Simulation summary

CsCl-type AlNi, Ge$_\text{Al}$ center, 1/16 substitution; DFT-LDA; density of states within about 0.4 eV of the Fermi level 0.427 states/eV per atom
TaMoN$_2$ (#156), Nb$_\text{Mo}$ center (site 2 of 2), 1/8 substitution; DFT (PBE); density of states within about 0.4 eV of the Fermi level 0.304 states/eV per atom
TiZrCN (R3m); LAK; density of states within about 0.4 eV of the Fermi level 0.314 states/eV per atom
LiAg$_3$ (#221); rev-vdW-DF2; density of states within about 0.4 eV of the Fermi level 0.296 states/eV per atom
Mg$_3$Bi (#221), Cd$_\text{Bi}$ center, 25% Cd doping; DFT (PBE); density of states within about 0.4 eV of the Fermi level 0.416 states/eV per atom
cubic Laves phase lanthanum dialuminide (#227); DFT (PBE); density of states within about 0.4 eV of the Fermi level 0.594 states/eV per atom
La$_2$AuAgAl$_6$ (#35); RPBE; density of states within about 0.4 eV of the Fermi level 0.284 states/eV per atom
zirconium nitride (#139), C$_\text{N}$ center, 25% C doping, -0.75% biaxial strain in the (001) plane; r2SCAN+rVV10; density of states within about 0.4 eV of the Fermi level 0.265 states/eV per atom